Computed values

Formula & Space group & Functional & Result \\
\hline
HfTe$_{3}$O$_{8}$ & Ia-3, No. 206 & r2SCAN & DOS effective mass m$_{d}$* of the conduction band 2.1 mₑ; effective density of states in the conduction band at 300 K 7.8e+19 cm^-3; energy of the next conduction band above the lowest one 0.00 eV; m$_{h}$* 9.9 mₑ; effective hole mass for density of states calculations 12 mₑ; effective valence band density of states (300 K) 1.1e+21 cm^-3 \\
Y$_{3}$NiGa$_{5}$ & P-62m, No. 189 & r2SCAN & formation energy -0.7 eV atom⁻¹ \\
Li$_{6}$LaPd$_{2}$ & P4/mmm, No. 123 & r2SCAN & imaginary dielectric function ε$_{2}$ (interband only) at 0.5 eV 78; imaginary dielectric function ε$_{2}$ (interband only) at 0.75 eV 43; imaginary dielectric function ε$_{2}$ (interband only) at 1 eV 30; imaginary dielectric function ε$_{2}$ (interband only) at 1.25 eV 14; imaginary dielectric function ε$_{2}$ (interband only) at 1.5 eV 8.5; imaginary dielectric function ε$_{2}$ (interband only) at 2 eV 5.7 \\
Ba4Ir & Cmmm & r2SCAN+rVV10 & modulus of elasticity in shear 4.9 GPa; E 12.8 GPa; Poisson's ratio σ 0.31; volumetric mass density 4.80 g/cm^3; bulk modulus 10.5 GPa; universal anisotropic index 5.5 \\